1. tetragonal Mn<sub>3</sub>Co<sub>5</sub>Ni<sub>2</sub> [P4/mmm, #123]: DFT (r2SCAN) (remark: not the ground state) magnetic moment per atom 1.99 μ_B/atom
2. tetragonal Mg<sub>3</sub>ZrPd<sub>4</sub> [P4/mmm, #123], neutral v<sub>Mg</sub> center (14-fold site), 32-atom simulation cell: DFT-PBEsol density of states N(E) averaged over approximately E<sub>F</sub> ± 0.4 eV 0.498 states/eV per atom
3. tetragonal CoNi<sub>2</sub>Cu [P4/mmm, #123], neutral Ni<sub>Co</sub> center, 32-atom simulation cell: DFT-PBEsol density of states N(E) averaged over approximately E<sub>F</sub> ± 0.4 eV 1.012 states/eV per atom, near-E<sub>F</sub> spin polarization -55.77 %, total spin magnetic moment of the cell 20.74 Bohr magnetons, maximum atom-resolved spin moment 1.714 Bohr magnetons
4. monoclinic Sc<sub>5</sub>SbSe<sub>4</sub> [C2/m, #12]: OFR2 density of states N(E) averaged over approximately E<sub>F</sub> ± 0.4 eV 0.590 states/eV per atom
5. TiVWFeCo8 [Cm]: DFT (r2SCAN) (remark: doubtful: it includes the strain energy of another functional's geometry) formation energy per atom 0.05 eV per atom
6. trigonal Pd<sub>2</sub>Ni<sub>2</sub>AgIn<sub>5</sub> [P3m1, #156], (11-20) surface plane, 4.4 Å slab: DFT-PBEsol surface energy σ 1.03 J/m²
7. orthorhombic cadmium gallate (CdGa<sub>2</sub>O<sub>4</sub>) [Ama2, #40], N<sub>O</sub> center (site 1 of 3), sublattice concentration 1/24: DFT-PBEsol total spin magnetic moment of the cell 1 Bohr magnetons, maximum atom-resolved spin moment 0.490 Bohr magnetons
8. orthorhombic tellurium dioxide (TeO<sub>2</sub>) [Fdd2, #43], (010) surface plane, 10.6 Å slab: hybrid DFT (HSE06) surface energy σ 0.42 J/m²
9. orthorhombic TiIn<sub>2</sub> [Cmmm, #65]: DFT-PBEsol Debye temperature Θ<sub>D</sub> from the average sound velocity 298.5 K
10. chalcopyrite copper aluminum ditelluride, Ir<sub>Cu</sub> center, sublattice concentration 1/8: AM05 (remark: doubtful: it includes the strain energy of another functional's geometry) energy of substitution 2.20 eV
11. tetragonal CaPt<sub>2</sub>Ga<sub>2</sub> [P4/nmm, #129], neutral Pt<sub>Ca</sub> center, pure-element reservoirs, 30-atom supercell: r²SCAN+SOC (remark: doubtful: it includes the strain energy of another functional's geometry) energy of formation 3.21 eV
12. tetragonal Ru<sub>4</sub>Rh<sub>5</sub> [I4/mmm, #139]: rVV10 density of states N(E) averaged over approximately E<sub>F</sub> ± 0.4 eV 1.028 states/eV per atom